First-principles data

The reaction Ru(C6H6)(chd) → Ru(C6H6)* + chd (Ru(C6H6)(chd) = (benzene)(1,3-cyclohexadiene)ruthenium) at a full inhibitor layer of bis(dimethylamino)dimethylsilane (bound by SiMe2(NMe2)2 + H* → SiC4H12N* + C2H7N; 2.1 per nm²), less one molecule per cell, on amorphous SiO$_{2}$ with 4.1 OH/nm² (lateral cell area: 1.45 nm²) was studied in rev-vdW-DF2//r²SCAN+rVV10 (remark: not checked against measurements; from a constrained structure, not a true saddle; one patch of a glass that a learned potential made; the constraint may raise the top; the reference layer relaxed to a lower form; the slab has a lower form; the true top may be higher), where its TS energy relative to separated reactants equals 3.06 eV, its activation energy E$_{a}$ referenced to the adsorbed state equals 3.77 eV and its ΔE$_{TS}$ = E$_{TS}$(with inhibitor) − E$_{TS}$(without inhibitor), best site on each surface equals 2.33 eV.